First-principles data

V2CuO6 (C2/c, monoclinic) by r²SCAN+U → bulk modulus 19 GPa
Ba3As2O8(0001) surface (R-3m, rhombohedral) by r2SCAN → semilocal ionisation energy 4.88 eV, semilocal electron affinity -0.29 eV
AlZnCd2MgLiS6 (P1, triclinic) by HSE06 → computed least direct gap 3.39 eV
WTa2O8 (Pma2, orthorhombic) by r2SCAN → energy of formation -2.81 eV/atom
Cr4C3 (C2/m, monoclinic) by r2SCAN → volume 9.8 Å³/atom
Nd3SiTe2 (Immm, orthorhombic), neutral vacancy on the Te sublattice, Te-rich by r²SCAN+rVV10 → defect formation energy 4.36 eV
BiAl3Te6 (P-31m) by HSE06 → computed band gap 1.39 eV
Sn3Al5In7Zr5 (F222, orthorhombic) by LDA → volume 19.7 Å³/atom
W6ThSe6S2 (R-3, rhombohedral) by r²SCAN+rVV10 → density 10.35 g/cm³, cohesive energy 5.96 eV/atom
Cs2TeS2 (Cmc21) by r²SCAN+rVV10 → shear modulus 10 GPa, Young's modulus 26 GPa
ordered Hf0.4Zr0.6Ge (R-3m, rhombohedral) by r2SCAN → energy of formation -0.79 eV/atom
WV2 (Fmmm, orthorhombic) by r2SCAN → volume 14.2 Å³/atom
Ta4BeSi3As4 (P-42m) by r2SCAN → mean linear thermal expansion at 300 K in the full quasi-harmonic approximation by r2SCAN 7.5 10⁻⁶/K, share of the positive part of the expansion at 300 K that modes with a negative Grüneisen parameter cancel, by r2SCAN 0.00 %, lowest thermal expansion in any direction at 300 K by r2SCAN 6.7 10⁻⁶/K, highest thermal expansion in any direction at 300 K by r2SCAN 7.6 10⁻⁶/K
CaNaP (F-43m, cubic) by r2SCAN → volume 25.7 Å³/atom
Be12BC7 (R-3) by r2SCAN → volume 6.8 Å³/atom
CsMnSe2 (P6222) by HSE06 → computed band gap 0.60 eV
TiZn2O4 (Imma, orthorhombic), H interstitial by derived from HSE06, and from the study of a defect (r²SCAN, against HSE06's band edges, with one trapped carrier's self-interaction removed), and from the study of a defect (r²SCAN, against HSE06's band edges) → formation energy of H⁺ at hydrogen's donor level 1.71 eV
AuV3C2(0001) surface (R-3m, rhombohedral) by r2SCAN → work function 4.94 eV
monoclinic Sn5Cu6 by r²SCAN+rVV10 → net moment 0.00 μB/atom
RbCuZnS2 (I-4m2) by r²SCAN+rVV10 → shear modulus 23 GPa, Young's modulus 59 GPa
PdZn28O30 (P3, trigonal) by r2SCAN → density 5.75 g/cm³, energy above competing phases 46 meV/atom, cohesive energy 3.75 eV/atom
TaCsSb2 (I-42d, tetragonal) by HSE06+D3 → net moment 0.00 μB/atom
BeHgTe2 (Pmc2_1, orthorhombic) by r²SCAN+rVV10 → density 6.92 g/cm³, cohesive energy 2.68 eV/atom
brianite (Na2CaMgP2O8) by r2SCAN → density 3.16 g/cm³, energy above competing phases -5 meV/atom, cohesive energy 5.32 eV/atom; vs observed: density = 3.17 g/cm³ (brianite, X-ray density)
Mn2Fe3Si5 (P4/mnc) by r2SCAN → bulk modulus 139 GPa
Al18AsN17 (Fmm2, orthorhombic) by r²SCANh → volume 10.9 Å³/atom
AlReGe (Cmcm, orthorhombic) by r2SCAN → volume 14.3 Å³/atom
HgBa2Se2 (P4/nmm, tetragonal) by HSE06 → computed band gap 0.74 eV
Fe2Ga (Pnma), (210) surface by r2SCAN → surface energy 1.77 J/m2
orthorhombic NiGe(111) surface (Pnma, orthorhombic), no spin by r2SCAN → work function 4.66 eV
Zn3Cu2Ni2Ge(110) surface (P4/mmm, tetragonal) by r2SCAN (remark: on (110), nearest to Ni) → barrier to splitting gaseous H2 in r2SCAN 0.13 eV
W8Fe2Al (P4/nmm) by r2SCAN → computed band gap 0.00 eV